When a (331)-oriented full-Heusler Ru2TaGa surface is calculated with r²SCAN+rVV10, the surface energy per unit area is 3.3 J m⁻².
We ran r2SCAN on the (100) surface of ZnCr2O4 (space group Fd-3m) (remark: may be polar) and found that its surface energy per unit area is 2.0 J m⁻².
When a (410)-oriented orthorhombic SrSc2O4 surface (space group Pnma) is calculated with PBEsol, the surface energy per unit area is 1.3 J m⁻².
When a (112)-oriented tetragonal Fe7Al surface (space group I4/mmm) is calculated with r2SCAN, the surface energy per unit area is 2.4 J m⁻².
When a (11-20)-oriented rhombohedral LiNi3Ga4 surface (space group R-3m) (without spin polarization) is calculated with r2SCAN, the surface energy per unit area is 1.0 J m⁻².
We ran r2SCAN on a (111)-oriented double perovskite Ca3TeO6 surface and found that its surface energy per unit area is 1.4 J m⁻².
When a (112)-oriented tetragonal BeCdSn2As4 surface (space group I-42m) is calculated with r²SCAN+rVV10 (remark: may be polar), the surface energy per unit area is 0.9 J m⁻².
We ran r2SCAN on the (010) surface of Cs2LiVO4 (space group Cmc21) and found that its surface energy per unit area is 0.2 J m⁻².